Calculated properties

PBEsol run on LiGaS₂ [P3m1, No. 156] finished: electron effective mass m* = 0.19 m_0
PBE run on TiSe₂, two-dimensional structure finished: density of states within about 0.2 eV of the Fermi energy = 0.301 states/eV per atom, average in-plane Young's modulus of the sheet = 59.76 N/m
PBE run on GaAlP2 [P-4m2], +0.5% biaxial strain in the (001) plane (remark: doubtful) finished: electron effective mass m* = 0.29 m_0
PET-OMAD-S+D3(BJ) (machine-learned potential) run on As₄P₃Cl₃ [Pc, No. 7] finished: VRH shear modulus G = 8.49 GPa, modulus of elasticity (Hill average) = 18.70 GPa, ν (Hill average) = 0.102
SevenNet-l3i5 (machine-learned potential) run on PbAl₂SnO₆ [R32, No. 155] finished: enthalpy of formation = -1.98 eV atom⁻¹
AM05 run on Pd [Fm3̄m, No. 225] finished: density of states within about 0.2 eV of the Fermi energy = 2.123 states/eV per atom, mean carrier speed at the Fermi energy = 2.955 10⁵ m/s, VRH shear modulus G = 56.47 GPa, modulus of elasticity (Hill average) = 155.2 GPa, second-order elastic constant C11 = 247.8 GPa, second-order elastic constant C12 = 183.2 GPa [measured: shear modulus 43.6 GPa (fcc), Young's modulus 117 GPa (fcc), C11 222.13 GPa (single crystal, 293 K, ultrasonic), C12 176 GPa (cubic, single crystal, 298 K, adiabatic)]
r²SCAN+D3(BJ) run on WHfS₃Se [P3m1, No. 156] finished: crystal density = 7.268 g/cm³, mean distance to the closest neighbouring atom = 2.496 Å, lattice parameter a = 3.373 Å, lattice parameter c = 12.46 Å, average Hf-site bond length (6 nearest neighbors) = 2.512 Å
r²SCAN run on SiGe [I-4m2] finished: density of states within about 0.2 eV of the Fermi energy = 0.339 states/eV per atom, mean carrier speed at the Fermi energy = 13.72 10⁵ m/s